Simulation summary

formula  space group  functional  result
Zr3Co4As4  Pm  r2SCAN meta-GGA  plasma energy ħω_p 1.01 eV; rms Fermi velocity ⟨v_F²⟩^(1/2) 1.32 ×10⁵ m/s; resistivity–mean free path product (ρλ) 72.4 ×10⁻¹⁶ Ω m²; minimum unscreened plasma frequency 0.48 eV; maximum plasma frequency 1.37 eV; ρλ along the most favorable axis 45.7 ×10⁻¹⁶ Ω m²
ZrTi5Mn4  No. 123  r2SCAN meta-GGA  plasma energy ħω_p 3.96 eV; rms Fermi velocity ⟨v_F²⟩^(1/2) 3.05 ×10⁵ m/s; resistivity–mean free path product (ρλ) 10.3 ×10⁻¹⁶ Ω m²; minimum unscreened plasma frequency 2.44 eV; maximum plasma frequency 4.53 eV; ρλ along the most favorable axis 7.85 ×10⁻¹⁶ Ω m²
La2Rh4InGe3  No. 115  r2SCAN meta-GGA  plasma energy ħω_p 3.77 eV; rms Fermi velocity ⟨v_F²⟩^(1/2) 4.03 ×10⁵ m/s; resistivity–mean free path product (ρλ) 15.2 ×10⁻¹⁶ Ω m²; minimum unscreened plasma frequency 2.60 eV; maximum plasma frequency 4.23 eV; ρλ along the most favorable axis 12.2 ×10⁻¹⁶ Ω m²
PrSi2  No. 141  r2SCAN meta-GGA  plasma energy ħω_p 5.46 eV; rms Fermi velocity ⟨v_F²⟩^(1/2) 7.31 ×10⁵ m/s; resistivity–mean free path product (ρλ) 13.0 ×10⁻¹⁶ Ω m²; minimum unscreened plasma frequency 5.20 eV; maximum plasma frequency 5.59 eV; ρλ along the most favorable axis 12.5 ×10⁻¹⁶ Ω m²
CaYAgAu  No. 216  r2SCAN meta-GGA  plasma energy ħω_p 5.64 eV; rms Fermi velocity ⟨v_F²⟩^(1/2) 6.44 ×10⁵ m/s; resistivity–mean free path product (ρλ) 10.5 ×10⁻¹⁶ Ω m²
NiAuBi2  No. 164  r2SCAN meta-GGA  plasma energy ħω_p 5.64 eV; rms Fermi velocity ⟨v_F²⟩^(1/2) 7.92 ×10⁵ m/s; resistivity–mean free path product (ρλ) 12.8 ×10⁻¹⁶ Ω m²; minimum unscreened plasma frequency 4.42 eV; maximum plasma frequency 6.15 eV; ρλ along the most favorable axis 11.0 ×10⁻¹⁶ Ω m²
CeNiSn3  No. 65  r2SCAN meta-GGA  plasma energy ħω_p 3.06 eV; rms Fermi velocity ⟨v_F²⟩^(1/2) 5.01 ×10⁵ m/s; resistivity–mean free path product (ρλ) 29.3 ×10⁻¹⁶ Ω m²; minimum unscreened plasma frequency 1.58 eV; maximum plasma frequency 3.61 eV; ρλ along the most favorable axis 21.1 ×10⁻¹⁶ Ω m²
La2TeI2  R-3m  r2SCAN+rVV10  plasma energy ħω_p 2.68 eV; rms Fermi velocity ⟨v_F²⟩^(1/2) 4.55 ×10⁵ m/s; resistivity–mean free path product (ρλ) 33.5 ×10⁻¹⁶ Ω m²; minimum unscreened plasma frequency 0.22 eV; maximum plasma frequency 3.28 eV; ρλ along the most favorable axis 22.4 ×10⁻¹⁶ Ω m²
Ti4CAs2N  No. 164  r2SCAN meta-GGA  plasma energy ħω_p 3.34 eV; rms Fermi velocity ⟨v_F²⟩^(1/2) 3.33 ×10⁵ m/s; resistivity–mean free path product (ρλ) 15.4 ×10⁻¹⁶ Ω m²; minimum unscreened plasma frequency 3.31 eV; maximum plasma frequency 3.36 eV; ρλ along the most favorable axis 14.8 ×10⁻¹⁶ Ω m²
Y7NiSe5  Cmcm  r2SCAN meta-GGA  plasma energy ħω_p 2.44 eV; rms Fermi velocity ⟨v_F²⟩^(1/2) 3.31 ×10⁵ m/s; resistivity–mean free path product (ρλ) 30.4 ×10⁻¹⁶ Ω m²; minimum unscreened plasma frequency 2.03 eV; maximum plasma frequency 2.87 eV; ρλ along the most favorable axis 22.7 ×10⁻¹⁶ Ω m²
TaHS  P-3m1  r2SCAN+rVV10  plasma energy ħω_p 0.89 eV; rms Fermi velocity ⟨v_F²⟩^(1/2) 1.70 ×10⁵ m/s; resistivity–mean free path product (ρλ) 134 ×10⁻¹⁶ Ω m²; minimum unscreened plasma frequency 0.35 eV; maximum plasma frequency 1.06 eV; ρλ along the most favorable axis 100 ×10⁻¹⁶ Ω m²
Y2NiZn2  No. 12  r2SCAN meta-GGA  plasma energy ħω_p 3.43 eV; rms Fermi velocity ⟨v_F²⟩^(1/2) 3.57 ×10⁵ m/s; resistivity–mean free path product (ρλ) 16.4 ×10⁻¹⁶ Ω m²; minimum unscreened plasma frequency 2.56 eV; maximum plasma frequency 4.40 eV; ρλ along the most favorable axis 10.9 ×10⁻¹⁶ Ω m²